Calculated properties

compound, space group, case, functional, remark, result
Mg3Te2Se, "Cc, No. 9", "I dopant on a Te site, at (0.39, 0.25, 0.64) on Wyckoff site 4a, growth optimized to form this defect", r2SCAN+rVV10 with HSE06 band edges, -, formation energy with Fermi level at valence band top (charge +1) -1.64 eV; formation energy with Fermi level at valence band top (charge 0) 1.51 eV; formation energy with Fermi level at valence band top (charge -1) 4.77 eV
ordered Mg0.75Zn0.25Te, "P-43m, No. 215", "N dopant on a Te site, growth conditions most conducive to defect formation", r2SCAN+rVV10 with HSE06 band edges, further charges may be stable, formation energy with Fermi level at valence band top (charge 0) 2.54 eV; formation energy with Fermi level at valence band top (charge -1) 2.94 eV